r2SCAN predicts that the complex formed by a P-on-Si substitution and an interstitial O atom in 4H-silicon carbide (4H polytype, charge +1, C1 symmetry, local vibrational mode: the highest of 3 found about its light atoms, an asymmetric C-O-Si stretch) (remark: the defect has a further local mode, which wasn't calculated) has a KE(defect O)/KE(mode) of 0.59, a kinetic energy fraction of the mode localized on a C neighbor at 1.40 Å from the defect O of 0.35, a kinetic energy fraction of the mode localized on a Si neighbor at 1.61 Å from the defect O of 0.04 and an angle between the c axis and the displacement of the defect O atom of 10 deg.

r2SCAN gives the complex formed by an interstitial H atom and a native O interstitial in ferroelectric orthorhombic hafnium dioxide (charge +1, at a 3-fold site of O, C1 symmetry, local vibrational mode: the 2nd highest of 4, mainly a stretch of O-O) (remark: the structure may be metastable in r2SCAN) a modal KE fraction (O neighbor, 1.45 Å from defect O) of 0.52 and a KE(defect O)/KE(mode) of 0.46.